Compound & Case & Functional & Nearest surface Si distance from adsorbate Ni [Å] & Nearest surface Ni distance from adsorbate N [Å] & Nearest surface Ni distance from adsorbate C [Å] & Maximum C-C bond length within the adsorbate [Å] & Maximum Ni-N bond length within the adsorbate [Å] & Maximum C-N bond length within the adsorbate [Å] \\
\hline
Ni(iPr-dad)2 adsorbed on Ni/Si-terminated NiSi(111) precovered with 7.8 Ni per nm² & 1.54 nm² cell, iPr-dad: 1,4-diisopropyl-1,4-diazabutadiene & rev-vdW-DF2 & 2.46 & 1.93 & 2.07 & 1.53 & 1.99 & 1.49 \\